Simulation summary

## InGaZnO4 in the amorphous state, Zn atom (bonded to 4 O; 3.57 Å from the defect) at an O vacancy (charge 0; the missing O was bonded to 1 Ga and 2 Zn; nearest metals Zn at 1.8 Å, Zn at 2.4 Å, Ga at 3.5 Å, Zn at 3.6 Å and Zn at 3.6 Å)
LAK on r2SCAN geometries results
remark: such values missed their lab check; a learned potential made the glass; it may ionize in a larger cell; includes a lasting rearrangement of the glass
QCC C_Q for Zn-67: 25.5 MHz